[rev-vdW-DF2//r2SCAN+rVV10] a-HfO2 with an OH site density of 6.7 sites/nm², reaction C5H7O2* + H2O → Hacac + OH* at a full inhibitor layer of acetylacetone (enol) (bound by Hacac + OH* → C5H7O2* + H2O; 3.3 per nm²), surface cell area 1.19 nm² (remark: r2SCAN+rVV10 missed its lab check on layers' densities and losses; a lower path may exist; one patch of a glass that a learned potential made; the saddle may be that of another motion): activation barrier (from the adsorbed state) = 1.96 eV, transition-state energy (relative to the separated reactants) = 1.16 eV
[transition-state theory on optB88-vdW//r2SCAN+rVV10] non-crystalline Si3N4 with 4.3 surface NH2 and 4.3 surface NH per square nanometer, reaction N-H* + NiCp2 → N-Ni(C5H5)* + CpH (NiCp2 = bis(cyclopentadienyl)nickel), 1.16 nm² supercell, gas pressure 10 Pa (remark: not checked against measurements; its edge-sharing tetrahedra may be unusually reactive; one patch of a glass that a learned potential made; the slab has a lower form): Arrhenius activation energy of desorption of the gaseous product (250 °C) = 0.91 eV, log10 of the rate constant of desorption of the gaseous product in s⁻¹ (250 °C) = 10.5
[rev-vdW-DF2//r2SCAN+rVV10] bare W(110) slab, reaction MoO2Br2 → MoO2Br* + Br* at a full inhibitor layer of (dimethylamino)trimethylsilane (bound by SiMe3(NMe2) → SiC5H14N* + ½ H2; 2.0 per nm²), surface cell area 1.48 nm² (remark: not checked against measurements; a higher saddle may lie on the way): transition-state energy (relative to the separated reactants) = -3.59 eV, activation barrier (from the adsorbed state) = 0.38 eV, shift of the transition-state energy by the inhibitor (inhibited less uninhibited surface, each at its best site) = 1.44 eV
[optB88-vdW//r2SCAN+rVV10] bare Cu(111) slab, bis(cyclopentadienyl)dimethylhafnium adsorbed on a full inhibitor layer of pyridine (bound by pyridine → C5H4N* + ½ H2; 4.7 per nm²), less one molecule per cell,, surface cell area 1.48 nm² (remark: not checked against measurements): molecular adsorption energy (negative if bound) = -0.89 eV